DFT results

When Zr₄AlN₂ (#63) is calculated with LDA, the density of states within about 0.4 eV of the Fermi level is 0.418 states/eV per atom. When a SrCu₃Ge₂(1 0 0) slab (#12) (21.3 Å film) is calculated with PBEsol, the density of states within about 0.2 eV of the Fermi level is 0.458 states/eV per atom. When a neutral Ti vacancy defect (Vac_{Ti}) (14-fold site) in Ti₃Ru₄Al (#47) (32-atom cell) is calculated with r2SCAN, the mean outward shift of the defect site's first shell of neighbours is -0.023 Å and the largest shift of a host atom is 0.084 Å. When a Hf-on-Zr substitution (Hf_{Zr}) in ZrNi₃Ge₂ (#194) (1 in 6) is calculated with BLYP, the density of states within about 0.4 eV of the Fermi level is 0.636 states/eV per atom. When a Ni₄AgS₈(0 0 1) slab (#216) (9.6 Å film) is calculated with r2SCAN, the mean distance to the nearest neighbour is 2.244 Å, the distance between the film's outermost nuclei is 7.634 Å and the shortest distance between two atoms is 2.203 Å. When a FrTl₂Cl₃(1 0 0) slab (#139) (9.4 Å film) is calculated with HSE06, the ionization potential is 5.93 eV. When a TlPtAsO₆(112̄0) slab (#149) (10.2 Å film) is calculated with r2SCAN-L, the electron affinity is 6.43 eV. We ran SevenNet-l3i5 (machine-learned potential) on ordered Hf₀.₅Ti₀.₅NiSi₀.₇₅Ge₀.₂₅ (#8) and found that its transverse speed of sound in a polycrystal is 2.519 km/s and its elastic Debye temperature is 339.8 K. When a TaPd₃(0 0 1) slab (#11) (9.0 Å film) is calculated with TM, the calculated band gap is 0.00 eV. We ran vdW-DF-cx on a Pb-on-Sn substitution (Pb_{Sn}) in ZnSnAsSb (#9) (1 in 8) (remark: doubtful: it includes the strain energy of another functional's geometry) and found that its substitution energy is 0.55 eV. When a Mg₄Ag₃Sn(112̄0) slab (#166) (4.7 Å film) is calculated with PBEsol, the work function is 3.94 eV. When ordered Li₂BeSn₀.₂₅Ge₀.₇₅ (#215) is calculated with PBEsol, the energy of mixing from Li2BeSn and Li2BeGe in the F-43m structure is 9.590 meV/atom. We ran PBEsol on a V₄MnAl(1 1 0) slab (#123) (8.4 Å film) and found that its density of states within about 0.2 eV of the Fermi level is 1.030 states/eV per atom. We ran PBEsol on Pd₅Zn₄Al (#123) and found that its formation energy is -0.64 eV per atom. When a neutral V vacancy (next to 13 V and 1 Zn) in V7Zn (R-3m) (32-atom cell, Zn-rich) is calculated with PBEsol, the formation energy is 2.93 eV. When a Sb-on-Te substitution (Sb_{Te}) (site 1 of 2) in MgCu₂SiSTe₃ (#8) (1 in 12) is calculated with LDA (remark: doubtful: it includes the strain energy of another functional's geometry), the substitution energy is 1.06 eV. When an In-on-Nb substitution (In_{Nb}) in ilmenite-type lithium metaniobate (#148) (1 in 8) is calculated with HSE06, the lattice constant a is 5.221 Å, the lattice constant c is 14.40 Å, the mean distance from the doped site to its 6 nearest neighbours is 2.142 Å and the change in volume per atom is 1.660 %. We ran r2SCAN on a Hf₄Zr₂CN₅(0 1 0) slab (#12) (14.5 Å film) and found that its density of states within about 0.2 eV of the Fermi level is 0.356 states/eV per atom. We ran PET-OMAD-S (machine-learned potential) on a neutral W vacancy defect (Vac_{W}) (next to 2 S and 4 Se) in TaW₃SSe₇ (#8) (24-atom cell, from the pure elements) (remark: doubtful: it includes the strain energy of another functional's geometry) and found that its formation energy is 5.06 eV. When ordered Ag₂Cu₂TiSe₀.₅S₃.₅ (#8) (middle pair) is calculated with r2SCAN, the interaction energy of the pair (negative for attraction) is -0.020 eV. We ran r2SCAN+D3(BJ) on ordered Hf₀.₇₅Zr₀.₂₅S₂ (#8) and found that its energy of mixing from ZrS2 and HfS2 in the P63mc structure is 0.799 meV/atom. We ran MS0 on Ti substituting for Nb in NbSe2Cl2 (P-1) (1 in 6) and found that its net spin moment of the cell is 1 μB and its largest spin moment on one atom is 0.488 μB. When Sr₂YO₃ (#12) is calculated with HISS, the volume is 15.6 Å³ per atom. When ScRu2RhGa4 (R-3m) is calculated with r2SCAN+D3(BJ)-ATM, the density of states within about 0.4 eV of the Fermi level is 0.310 states/eV per atom.